Simulation summary

According to r2SCAN+rVV10, CH$_{3}$ on amorphous Al$_{2}$O$_{3}$ with 7.2 OH/nm² (intact molecule, surface coverage 0.90 nm^-2) (remark: not checked against measurements; one small patch, and a learned potential made the glass; the surface is metastable, as it has a lower form) has an energy of adsorption, negative when adsorption is favorable of -0.35 eV. At the HSE06-D3//r2SCAN+rVV10 level, SiF4 adsorbed on amorphous HfO2 with 6.7 OH per nm² (coverage 0.84 per nm², intact) (remark: not checked against measurements; one small patch, and a learned potential made the glass) shows an energy of adsorption, negative when adsorption is favorable of -1.54 eV. At the rev-vdW-DF2//r2SCAN+rVV10 level, thiophene adsorbed on amorphous Si2N2O with 1.7 NH2, 3.4 OH and 3.4 NH per nm² (intact molecule, surface coverage 0.85 nm^-2) (remark: not checked against measurements; one small patch, and a learned potential made the glass; the surface is metastable, as it has a lower form) shows an energy of adsorption, negative when adsorption is favorable of -0.46 eV. At the r2SCAN+rVV10 level, Mo(C$_{6}$H$_{6}$)$_{2}$-adsorbed α-cristobalite SiO$_{2}$ (101) surface, 4.9 single silanol groups/nm² (intact molecule, surface coverage 0.61 nm^-2) (remark: this method missed its lab check) shows an energy of adsorption, negative when adsorption is favorable of -0.84 eV. At the vdW-DF2 level, CH$_{3}$ on the 0.25 ML hcp-O (2×2) precovered Ru(0001) surface (intact molecule, surface coverage 0.99 nm^-2) (remark: not checked against measurements) shows an energy of adsorption, negative when adsorption is favorable of -1.31 eV. At the RPA@PBEsol//r2SCAN+rVV10 level, RuO$_{4}$ adsorbed on TiN(111) terminated by a NH monolayer that continues the N sublattice (intact molecule, surface coverage 1.08 nm^-2) (remark: not checked against measurements; an idealized termination; a bond of the surface opens) shows an energy of adsorption, negative when adsorption is favorable of -2.43 eV. According to RPBE-D3//r2SCAN+rVV10, N$_{2}$H$_{4}$ on a Si(100)-(2×1) slab whose dimer atoms each carry one F (intact molecule, surface coverage 0.85 nm^-2) (remark: not checked against measurements) has an energy of adsorption, negative when adsorption is favorable of -0.57 eV. According to r2SCAN+rVV10, adsorbed CF$_{3}$ on the hydroxylated (-111) surface of monoclinic ZrO$_{2}$, with 4.5 bridging OH groups per nm² (intact molecule, surface coverage 0.75 nm^-2) (remark: not checked against measurements; the gap nearly closes, so it's sensitive to the cell and method; a bond of the surface opens) has an energy of adsorption, negative when adsorption is favorable of -1.04 eV. At the optB88-vdW//rev-vdW-DF2 level, SiHI$_{3}$ adsorbate on the silicon-terminated (112) face of tetragonal-phase MoSi$_{2}$ (remark: the same calculation in rev-vdW-DF2 missed its lab check; a pose with a barely broken bond is lower; some starts fell apart, so it may be short-lived) shows an E$_{ad}$ (negative = bound) of -0.88 eV and a ΔE$_{form}$ with HI, SiH$_{4}$ and H$_{2}$ gases as the energy reference of -2.94 eV. At the HSE06-D3//r2SCAN+rVV10 level, CHF$_{3}$ on amorphous InGaZnO$_{4}$ with 6.9 OH/nm² (intact molecule, surface coverage 0.86 nm^-2) (remark: not checked against measurements; one small patch, and a learned potential made the glass; the surface is metastable, as it has a lower form) shows an energy of adsorption, negative when adsorption is favorable of -0.41 eV. At the rev-vdW-DF2 level, CH$_{3}$OH adsorbate on NbSi$_{2}$(10-12), Si-terminated (remark: this method missed its lab check) shows an E$_{ad}$ (negative = bound) of -0.61 eV and a ΔE$_{form}$ with CH$_{4}$, H$_{2}$O and H$_{2}$ gases as the energy reference of 0.56 eV. At the optB88-vdW//rev-vdW-DF2 level, SiF4 adsorbed on Si-terminated IrSi(011) (axes b < a < c) (remark: the same calculation in rev-vdW-DF2 missed its lab check) shows an E$_{ad}$ (negative = bound) of -0.31 eV and a ΔE$_{form}$ with HF, SiH$_{4}$ and H$_{2}$ gases as the energy reference of -5.67 eV.